Computed values

r2SCAN+rVV10 predicts that the etch step (*NH)2(*O)Si(OH) + HCl(g) → (*NH)2SiCl(OH) + *OH (HCl breaking the Si-O back bond) on non-crystalline Si2N2O with functional groups at areal densities of 1.7 nm⁻² (NH2), 3.4 nm⁻² (OH) and 3.4 nm⁻² (NH) (Si site with initial bond lengths Si-O 1.62, 1.66 Å and Si-N 1.70, 1.73 Å, breaking the 1.66 Å bond, 1.18 nm² cell) (remark: not checked against measurements; one patch of a glass that a learned potential made; one site of one small amorphous model; the surface is metastable, as it has a lower form) has a relative energy of the product at the best site found (separated reactants as zero) of -0.36 eV.
HISS gives O vacancy in amorphous Ga–Zn–O with a cation ratio Ga:Zn of 1:2 (28 sampled electron trap sites, EF at the CBM) (remark: a learned potential made the glass; not checked against measurements) a fraction of sites for which q = +2 is the stable charge state of 4 %.
r²SCAN gives AlAs (F-43m) with 6.25% of the As atoms replaced by O (1.4×10²¹ cm⁻³) (non-SOC calculation, ordered array of charge-neutral dopants, undoped r2SCAN cell parameters, dopant point group 3m) (remark: not checked against measurements) a total magnetic moment per dopant of 1 μ_B, a spin magnetic moment at the O site of 0.06 μ_B and a magnetic moment on the nearest neighbors of O of 0.17 μ_B.
r2SCAN+rVV10 gives a neutral Al atom on Ga's site in clean GaP(001)-2×4 with mixed dimers (2.36 nm² cell) a Bader atomic charge of Al in layer 1 of 1.66 e, a Bader charge of the Al atom (in the second atomic layer (a fourfold site next to one cation)) of 2.04 e, a Bader charge of the Al atom (in the second atomic layer (a fourfold site next to two cations)) of 1.72 e, a Bader charge of the Al atom (in the second atomic layer (a threefold site next to one cation)) of 1.68 e, a Bader atomic charge of Al in the fourth atomic layer from the surface of 2.18 e and a Bader atomic charge of Al in layer 6 of 2.21 e.